First-principles data

r²SCAN+rVV10 gives one Mn atom on free-standing monolayer 1H-MoTe2 with O in place of one Te of the upper face (at its deepest site) a shortest Mn-Te distance of 2.64 Å.